Computed values

compound  space group  system  theory  remark  result
CaAg<sub>2</sub>Se<sub>2</sub>  P-3m1, No. 164  -  OFR2  -  m<sub>h</sub>* (harmonic average over directions) 0.291 m0
ZrAuGa  P6<sub>3</sub>mc, No. 186  -  PBEsol  -  enthalpy of formation -0.68 eV atom⁻¹
SnZrCl6  R-3  +1.6% uniaxial strain along [0001]  r2SCAN  -  average volume per atom 28.2 Å³ per atom
In<sub>7</sub>P<sub>5</sub>As<sub>2</sub>  R3m, No. 160  -  SevenNet-l3i5+D3(BJ) (machine-learned potential)  -  G<sub>H</sub> 31.68 GPa; aggregate Young's modulus Y (VRH) 81.71 GPa; C<sub>11</sub> 111.9 GPa; C<sub>12</sub> 44.77 GPa; C<sub>13</sub> 39.11 GPa; C<sub>33</sub> 112.4 GPa
TiV  P2<sub>1</sub>/m, No. 11  -  HSE06  -  calculated electronic band gap 0.00 eV
Ru2GeZn  P4/mmm  -  r2SCAN  -  ρλ figure of merit for basal-plane transport 6.285 10⁻¹⁶ Ω m²; ρλ product along [001] 6.224 10⁻¹⁶ Ω m²
ScRh3B2  P6/mmm  -  PBEsol  without LO-TO splitting  highest Γ-point phonon frequency 655 1/cm
Cd<sub>3</sub>Sn<sub>2</sub>SeTe<sub>4</sub>  I4mm, No. 107  -  HSE06  -  calculated electronic band gap 0.00 eV
ScAl<sub>2</sub>N<sub>3</sub>  I-4m2, No. 119  at 10 GPa  r2SCAN  -  lowest zone-centre optic mode frequency (negative when imaginary) 210.3 1/cm; κ<sub>l</sub>,avg (300 K) 103.7 W/m-K; 300 K lattice thermal conductivity (LTC) transverse to the c axis 132.0 W/m-K; mean phonon thermal conductivity κ<sub>ph</sub> at 300 K, excluding phonon-isotope scattering 103.8 W/m-K
Sn<sub>3</sub>PbSi<sub>2</sub>  Imm2, No. 44  -  HSE06  without LO-TO splitting  highest Γ-point phonon frequency 332 1/cm
LiInS<sub>2</sub>  Pmn2<sub>1</sub>, No. 31  -  r2SCAN  -  enthalpy of formation -1.07 eV atom⁻¹
TaRu4CN4  P3m1  -  PBEsol  -  lowest zone-centre optic mode frequency (negative when imaginary) -136.1 1/cm
Ba<sub>2</sub>NiN<sub>2</sub>  Fmmm, No. 69  -  AK13  -  maximum site-projected spin moment 1.038 μ_B
CGe<sub>2</sub>Si<sub>5</sub>  I-42m, No. 121  +0.75% shear strain between [110] and [001]  GFN1-xTB (tight binding)  -  lowest zone-centre optic mode frequency (negative when imaginary) 134.9 1/cm
AgCuZnSiSe<sub>4</sub>  I-4, No. 82  -  PBEsol  -  enthalpy of formation -0.34 eV atom⁻¹
Be<sub>3</sub>ZnSe<sub>4</sub>  P-43m, No. 215  +1% biaxial strain in the (110) plane  PET-MAD-S 1.6 (machine-learned potential)  -  total energy per atom referenced to zero strain 1.876 meV atom⁻¹; average in-plane stress (tensile positive) 1.592 GPa